DFT results

| compound | system | theory | remark | result |
|---|---|---|---|---|
| aqueous Si(OSiH₃)F₂-OSiH₃ + H₂PO₄⁻ reaction (Si–O cleavage, SiO₂ cluster model) | 3 further explicit waters, etchant at 1 mol/L, associative path | LC-ωPBE-D3(BJ)/SMD//B3LYP-D4 | this method missed its lab check | ΔG‡(25 °C, largest rise from reactants or any earlier minimum) 39.0 kJ mol⁻¹; decadic logarithm of the Eyring–Polanyi rate per bond in s⁻¹ at 25 °C with etchant at 1 mol dm⁻³ 6.0 |
| H₃PO₄ attack on a Si(OSiH₃)₃-OSiH₃ cluster representing SiO₂ with Si–O bond rupture in aqueous medium | 3 further explicit waters, etchant at 1 mol/L, an alternative to the lowest path found, associative path | LC-ωPBE-D3(BJ)/SMD//B3LYP-D4 | this method missed its lab check | ΔG‡(25 °C, largest rise from reactants or any earlier minimum) 76.6 kJ mol⁻¹ |
| aqueous cleavage of the Si-F bond of Si(OSiH3)(OH)2-F (a cluster model of fluorinated SiO2) by acid hydrolysis with H3O⁺ | 3 further explicit waters, etchant at 1 mol/L, an alternative to the lowest path found, associative path | ωB97M-V/C-PCM//B3LYP-D4 | this method missed its lab check; probably too high, as the hydronium must stay beside the bond | ΔG‡(25 °C, largest rise from reactants or any earlier minimum) 113.7 kJ mol⁻¹ |
| the aqueous cleavage of the Ge-Si bond of Ge(SiH3)2F-SiH3 (a cluster model of SiGe) by F⁻ | 3 further explicit waters, etchant at 1 mol/L, direct path with no adduct | LC-ωPBE-D3(BJ)/SMD//B3LYP-D4 | this method missed its lab check; ωB97M-V's barriers for Ge and SiGe are far above those from measured etch rates | ΔG‡(25 °C, largest rise from reactants or any earlier minimum) 163.1 kJ mol⁻¹; decadic logarithm of the Eyring–Polanyi rate per bond in s⁻¹ at 25 °C with etchant at 1 mol dm⁻³ -15.8 |
| the aqueous oxidation of the Si-Si bond of Si(SiH3)2F-SiH3 (a cluster model of silicon) by peracetic acid | 3 further explicit waters, etchant at 1 mol/L, multistep oxidation | ωB97M-V/C-PCM//B3LYP-D4 | this method missed its lab check | ΔG‡(25 °C, largest rise from reactants or any earlier minimum) 94.8 kJ mol⁻¹; decadic logarithm of the Eyring–Polanyi rate per bond in s⁻¹ at 25 °C with etchant at 1 mol dm⁻³ -3.8 |
| aqueous cleavage of the Sn-O bond of Sn(OH)3-OZn(OH)(H2O)2 (a cluster model of an oxide of In, Ga, Zn or Sn, such as IGZO or ITO) by HF2⁻ | 3 further explicit waters, etchant at 1 mol/L, an alternative to the lowest path found, a path on which the metal first binds the new group | PBE0-D3(BJ)/SMD//B3LYP-D4 | this method missed its lab check; the metal has fewer neighbors than in many solids, so may react far more easily than its film; the metal may hold too few waters; ωB97M-V's barriers on metals are below measured ones; forms with a further bridge, which can be much lower, were left out | ΔG‡(25 °C, largest rise from reactants or any earlier minimum) 64.5 kJ mol⁻¹ |
| the aqueous oxidation of the Si-Ge bond of SiH(GeH3)2-GeH3 (a cluster model of SiGe) by HO2⁻ | 3 further explicit waters, etchant at 1 mol/L, multistep oxidation | PBE0-D3(BJ)/SMD//B3LYP-D4 | this method missed its lab check; ωB97M-V's barriers for Ge and SiGe are far above those from measured etch rates | ΔG‡(25 °C, largest rise from reactants or any earlier minimum) 53.8 kJ mol⁻¹; decadic logarithm of the Eyring–Polanyi rate per bond in s⁻¹ at 25 °C with etchant at 1 mol dm⁻³ 3.4 |
| the aqueous cleavage of the Si-Si bond of SiH(SiH3)2-SiH3 (a cluster model of silicon) by acid hydrolysis with H3O⁺ | 3 further explicit waters, etchant at 1 mol/L, direct path with no adduct | DLPNO-CCSD(T)/CBS//B3LYP-D4 plus ωB97M-V/SMD solvation | this method missed its lab check; probably too high, as the hydronium must stay beside the bond | ΔG‡(25 °C, largest rise from reactants or any earlier minimum) 208.4 kJ mol⁻¹; decadic logarithm of the Eyring–Polanyi rate per bond in s⁻¹ at 25 °C with etchant at 1 mol dm⁻³ -23.7 |
| SiON wet-etch step in which HF cleaves the Si-O bond of the model cluster SiF₃-OSi(NH₂)₃ in water | 3 further explicit waters, etchant at 1 mol/L, an alternative to the lowest path found, associative path | PBE0-D3(BJ)/SMD//B3LYP-D4 | this method missed its lab check | ΔG‡(25 °C, largest rise from reactants or any earlier minimum) 39.8 kJ mol⁻¹ |
| P–O scission by HF(aq) in PO(OH)₂-OSi(OH)₃ (PSG cluster model) | 3 further explicit waters, etchant at 1 mol/L, associative path | r2SCAN-D4/SMD//B3LYP-D4 | this method missed its lab check | ΔG‡(25 °C, largest rise from reactants or any earlier minimum) 103.8 kJ mol⁻¹; decadic logarithm of the Eyring–Polanyi rate per bond in s⁻¹ at 25 °C with etchant at 1 mol dm⁻³ -5.4 |
| Si–N bond rupture upon H₃PO₄ attack on the silicon nitride model compound SiF₃-NH₂ in aqueous media | 3 further explicit waters, etchant at 1 mol/L, an alternative to the lowest path found, associative path | ωB97M-V/SMD//B3LYP-D4 | this method missed its lab check; rough, as a constrained structure stands in for a saddle; ωB97M-V's Si-N barriers are far below those from measured etch rates | ΔG‡(25 °C, largest rise from reactants or any earlier minimum) 81.8 kJ mol⁻¹ |
| cleavage of the Si–O bond in Si(CH₃)(OH)₂-OSiH₃, a molecular model of low-k organosilicate glass, by the NH₂O⁻ ion in water | 3 further explicit waters, etchant at 1 mol/L, associative path | PBE0-D3(BJ)/SMD//B3LYP-D4 | this method missed its lab check | ΔG‡(25 °C, largest rise from reactants or any earlier minimum) 65.4 kJ mol⁻¹; decadic logarithm of the Eyring–Polanyi rate per bond in s⁻¹ at 25 °C with etchant at 1 mol dm⁻³ 1.3 |
| the aqueous cleavage of the Si-Si bond of SiH2(OH)-SiH3 (a cluster model of silicon) by HF | 3 further explicit waters, etchant at 1 mol/L, an alternative to the lowest path found, associative path | ωB97M-V/SMD//B3LYP-D4 | this method missed its lab check | ΔG‡(25 °C, largest rise from reactants or any earlier minimum) 83.3 kJ mol⁻¹ |
| the aqueous cleavage of the Si-B bond of Si(OH)3-BH3⁻ (a cluster model of boron-doped silicon) by OH⁻ | 3 further explicit waters, etchant at 1 mol/L, a second alternative to the lowest path found, direct path with no adduct | DLPNO-CCSD(T)/CBS//B3LYP-D4 plus ωB97M-V/SMD solvation | this method missed its lab check; continuum solvation is poor at so high a charge | ΔG‡(25 °C, largest rise from reactants or any earlier minimum) 164.9 kJ mol⁻¹ |
| the aqueous cleavage of the Ti-N bond of Ti(OOH)(OH)2-NHTi(OH)3 (a cluster model of titanium nitride in peroxide) by F⁻ | 3 further explicit waters, etchant at 1 mol/L, a path on which the metal first binds the new group | PBE0-D3(BJ)/SMD//B3LYP-D4 | this method missed its lab check; the metal has fewer neighbors than in many solids, so may react far more easily than its film; the metal may hold too few waters; ωB97M-V's barriers on metals are below measured ones; forms with a further bridge, which can be much lower, were left out | ΔG‡(25 °C, largest rise from reactants or any earlier minimum) 36.5 kJ mol⁻¹; decadic logarithm of the Eyring–Polanyi rate per bond in s⁻¹ at 25 °C with etchant at 1 mol dm⁻³ 6.4 |
| HF attack on a Zr(OH)₂F-OZr(OH)₃ cluster representing ZrO₂ with Zr–O bond rupture in aqueous medium | 3 further explicit waters, etchant at 1 mol/L, an alternative to the lowest path found, a path on which the metal first binds the new group | LC-ωPBE-D3(BJ)/SMD//B3LYP-D4 | this method missed its lab check; the metal has fewer neighbors than in many solids, so may react far more easily than its film; the metal may hold too few waters; ωB97M-V's barriers on metals are below measured ones; forms with a further bridge, which can be much lower, were left out | ΔG‡(25 °C, largest rise from reactants or any earlier minimum) 49.6 kJ mol⁻¹ |
| aqueous cleavage of the Ti-N bond of Ti(NH2)3-NHTi(NH2)3 (a cluster model of a nitrogen-rich nitride of Ti) by HF with H3O⁺ | 3 further explicit waters, etchant at 1 mol/L, its parts already together, a path on which the metal first binds the new group | ωB97M-V/C-PCM//B3LYP-D4 | this method missed its lab check; the vibrations don't confirm a saddle; a lower path may exist; the metal has fewer neighbors than in many solids, so may react far more easily than its film; the metal may hold too few waters; ωB97M-V's barriers on metals are below measured ones; forms with a further bridge, which can be much lower, were left out | ΔG‡(25 °C, largest rise from reactants or any earlier minimum) 123.1 kJ mol⁻¹; log10 of the Eyring rate constant per bond (s⁻¹) at 25 °C and 1 M preassociated etchant -8.8 |
| aqueous etch step in which H₃PO₄ breaks the Si-O bond of the Ga-silicate cluster Si(OH)₃-OGa(OH)₂(H₂O) | 3 further explicit waters, etchant at 1 mol/L, an alternative to the lowest path found, associative path | ωB97M-V/SMD//B3LYP-D4 | this method missed its lab check; the metal has fewer neighbors than in many solids, so may react far more easily than its film; the metal may hold too few waters; forms with a further bridge, which can be much lower, were left out | ΔG‡(25 °C, largest rise from reactants or any earlier minimum) 68.2 kJ mol⁻¹ |
| aqueous wet-etch step in which water breaks the Si-Cl bond of the post-halogen-etch silicon model cluster SiH(SiH₃)₂-Cl | 3 further explicit waters, in pure water, an alternative to the lowest path found, direct path with no adduct | ωB97M-V/SMD//B3LYP-D4 | this method missed its lab check | ΔG‡(25 °C, largest rise from reactants or any earlier minimum) 34.9 kJ mol⁻¹ |
| Si–Si bond rupture in aqueous medium with H₃PO₄ as the etching species (silicon represented by the cluster SiH(SiH₃)(OH)–SiH₃) | 3 further explicit waters, etchant at 1 mol/L, direct path with no adduct | PBE0-D3(BJ)/SMD//B3LYP-D4 | this method missed its lab check | ΔG‡(25 °C, largest rise from reactants or any earlier minimum) 106.0 kJ mol⁻¹; decadic logarithm of the Eyring–Polanyi rate per bond in s⁻¹ at 25 °C with etchant at 1 mol dm⁻³ -5.8 |
| aqueous Si–N bond cleavage in SiF₃-NHSiH₃ (Si3N4 cluster model) by H2O with the assistance of NH₃ | 3 further explicit waters, etchant at 1 mol/L, an alternative to the lowest path found, associative path | LC-ωPBE-D3(BJ)/SMD//B3LYP-D4 | this method missed its lab check; the vibrations don't confirm a saddle; ωB97M-V's Si-N barriers are far below those from measured etch rates | ΔG‡(25 °C, largest rise from reactants or any earlier minimum) 31.5 kJ mol⁻¹ |
| H₃PO₄ attack on a Ti(OH)₃-OTi(OH)₃ cluster representing TiO₂ with Ti–O bond rupture in aqueous medium | 3 further explicit waters, etchant at 1 mol/L, a path on which the metal first binds the new group | ωB97M-V/SMD//B3LYP-D4 | this method missed its lab check; rough, as its top isn't a saddle; B3LYP-D4 and ωB97M-V disagree, so the saddle may be misplaced; the metal has fewer neighbors than in many solids, so may react far more easily than its film; the metal may hold too few waters; ωB97M-V's barriers on metals are below measured ones; forms with a further bridge, which can be much lower, were left out | ΔG‡(25 °C, largest rise from reactants or any earlier minimum) 51.4 kJ mol⁻¹; decadic logarithm of the Eyring–Polanyi rate per bond in s⁻¹ at 25 °C with etchant at 1 mol dm⁻³ 3.8 |
| aqueous cleavage of the Si-O bond of Si(OH)3-OSO2OH (a cluster model of SiO2 in sulfuric acid) by water | 3 further explicit waters, in pure water, associative path | ωB97M-V/C-PCM//B3LYP-D4 | this method missed its lab check | ΔG‡(25 °C, largest rise from reactants or any earlier minimum) 33.7 kJ mol⁻¹; log10 of the pseudo-first-order Eyring rate constant per bond in s⁻¹ at 25 °C in pure water 6.9 |
| the aqueous cleavage of the Si-Si bond of SiH2(OH)-SiH2PH2 (a cluster model of phosphorus-doped silicon) by OH⁻ | 3 further explicit waters, etchant at 1 mol/L, associative path | ωB97M-V/SMD//B3LYP-D4 | this method missed its lab check | ΔG‡(25 °C, largest rise from reactants or any earlier minimum) 52.3 kJ mol⁻¹; decadic logarithm of the Eyring–Polanyi rate per bond in s⁻¹ at 25 °C with etchant at 1 mol dm⁻³ 3.6; log10 of the bimolecular Eyring rate constant per bond (L mol⁻¹ s⁻¹, 25 °C, dilute limit) 6.0 |
| F⁻ attack on a Zr(OH)₃-OZr(OH)₃ cluster representing ZrO₂ with Zr–O bond rupture in aqueous medium | 3 further explicit waters, etchant at 1 mol/L, a path on which the metal first binds the new group | PBE0-D3(BJ)/SMD//B3LYP-D4 | this method missed its lab check; the metal has fewer neighbors than in many solids, so may react far more easily than its film; the metal may hold too few waters; ωB97M-V's barriers on metals are below measured ones; forms with a further bridge, which can be much lower, were left out | ΔG‡ at 25 °C (maximum rise in G from the reactants or any prior on- or off-path minimum) 47.0 kJ mol⁻¹; decadic logarithm of the Eyring–Polanyi rate per bond in s⁻¹ at 25 °C with etchant at 1 mol dm⁻³ 4.6 |
| the aqueous cleavage of the Si-C bond of Si(OH)3-C2H5 (a cluster model of a low-k film, as made or after a plasma) by F⁻ | 3 further explicit waters, etchant at 1 mol/L, associative path | ωB97M-V/SMD//B3LYP-D4 | this method missed its lab check | ΔG‡(25 °C, largest rise from reactants or any earlier minimum) 171.1 kJ mol⁻¹; decadic logarithm of the Eyring–Polanyi rate per bond in s⁻¹ at 25 °C with etchant at 1 mol dm⁻³ -17.2; log10 of the bimolecular Eyring rate constant per bond (L mol⁻¹ s⁻¹, 25 °C, dilute limit) -17.2 |
| the aqueous oxidation of the Ge-H bond of Ge(SiH3)2(OH)-H (a cluster model of SiGe) by HO2⁻ | 3 further explicit waters, etchant at 1 mol/L, an alternative to the lowest path found, one-step oxidation | PBE0-D3(BJ)/SMD//B3LYP-D4 | this method missed its lab check; ωB97M-V's barriers for Ge and SiGe are far above those from measured etch rates | ΔG‡(25 °C, largest rise from reactants or any earlier minimum) 99.9 kJ mol⁻¹ |
| aqueous acid attack by H₃O⁺ on cluster-modeled GaAs (Ga(OH)₂(H₂O)-AsH₂) with hydrolytic Ga-As bond rupture | 4 further explicit waters, etchant at 1 mol/L, hydrolysis | r2SCAN-D4/SMD//B3LYP-D4 | this method missed its lab check; the metal has fewer neighbors than in many solids, so may react far more easily than its film; the metal may hold too few waters; ωB97M-V's barriers on metals are below measured ones | ΔG‡(25 °C, largest rise from reactants or any earlier minimum) 62.3 kJ mol⁻¹; decadic logarithm of the Eyring–Polanyi rate per bond in s⁻¹ at 25 °C with etchant at 1 mol dm⁻³ 1.9 |
| H₂SO₄ attack on a Ga(OH)₂(H₂O)-NHGa(OH)₂(H₂O) cluster representing GaN with Ga–N bond rupture in aqueous medium | 3 further explicit waters, etchant at 1 mol/L, its parts already together, a path on which the metal first binds the new group | PBE0-D3(BJ)/SMD//B3LYP-D4 | this method missed its lab check; the metal has fewer neighbors than in many solids, so may react far more easily than its film; the metal may hold too few waters; ωB97M-V's barriers on metals are below measured ones; forms with a further bridge, which can be much lower, were left out | ΔG‡(25 °C, largest rise from reactants or any earlier minimum) 67.0 kJ mol⁻¹; log10 of the Eyring rate constant per bond (s⁻¹) at 25 °C and 1 M preassociated etchant 1.0 |
| the aqueous cleavage of the Si-N bond of Si(NH2)2F-NHSiH3 (a cluster model of silicon nitride) by F⁻ | no further explicit waters, etchant at 1 mol/L, associative path | LC-ωPBE-D3(BJ)/SMD//B3LYP-D4 | this method missed its lab check; with so few waters the separated reactants lie too high, so the etchant seems too reactive; ωB97M-V's Si-N barriers are far below those from measured etch rates | ΔG‡(25 °C, largest rise from reactants or any earlier minimum) 136.6 kJ mol⁻¹; decadic logarithm of the Eyring–Polanyi rate per bond in s⁻¹ at 25 °C with etchant at 1 mol dm⁻³ -11.1 |
| HBr attack on an Al(OH)₂(H₂O)-SbH₂ cluster representing AlSb with Al–Sb bond rupture in aqueous medium | 3 further explicit waters, etchant at 1 mol/L, its parts already together, an alternative to the lowest path found, direct path with no adduct | PBE0-D3(BJ)/SMD//B3LYP-D4 | this method missed its lab check; the metal has fewer neighbors than in many solids, so may react far more easily than its film; the metal may hold too few waters; ωB97M-V's barriers on metals are below measured ones | ΔG‡(25 °C, largest rise from reactants or any earlier minimum) 50.0 kJ mol⁻¹ |
| Ge–Ge oxidation by H₂O₂(aq) in the GeH₂F-GeH₃ cluster model of Ge | 3 further explicit waters, etchant at 1 mol/L, an alternative to the lowest path found, one-step oxidation | LC-ωPBE-D3(BJ)/SMD//B3LYP-D4 | this method missed its lab check; ωB97M-V's barriers for Ge and SiGe are far above those from measured etch rates | ΔG‡(25 °C, largest rise from reactants or any earlier minimum) 158.2 kJ mol⁻¹ |